Computed values

isolated slab with 6 metal-atom layers built from bulk antipolar Pbca Hf0.5Zr0.5O2 in the (100) orientation, indexed on a 10.0 × 5.2 × 5.1 Å cell, Hf and Zr in alternate planes, in-plane lattice relaxed, with areas as cut, bare | HSE06 on r2SCAN+rVV10 geometries (remark: this method missed its lab check; the k-mesh can miss a band edge) | depth of the bulk valence band maximum below the average of the two surface vacuum levels 8.71 eV
a free-standing (011) film of 8 cation layers cut from polar orthorhombic (Pca21) ZrO2, polar axis c, with 1 × (3 O replaced by 2 N) on each face per 38 Å² cell | r2SCAN+rVV10 (remark: the same calculation in HSE06 missed its lab check; it may have no barrier to the lower form; only metastable; the k-mesh can miss a band edge) | ionisation potential from the bulk valence band maximum at the positively polarised face 5.75 eV | E_vac − E_VBM(bulk) at the negative polar surface 6.69 eV
free-standing (001) slab of tetragonal (P42/nmc) HfO2 with 4 cation layers, indices w.r.t. 3.6×3.6×5.2 Å cell, O swapped for 2 F on both sides, 2× per side per 25 Å² | one-shot HSE06 on r2SCAN+rVV10 orbitals and geometries (remark: not checked against measurements; the film left that phase as it relaxed, and what it became depends on the search; the k-mesh can miss a band edge) | ionization energy averaged over both surfaces 9.36 eV | mean electron affinity of the two faces 2.79 eV | calculated energy band gap (counting any surface states) 6.57 eV